First-principles data

According to DFT-HSE06, LiCd₂GaSe₄ in I4̄ has a theoretical band-gap energy of 2.2 eV.
At the B3LYP level, BaO2 in Cmcm (-2.4% uniaxial strain along [010]) shows a theoretical band-gap energy of 4.5 eV.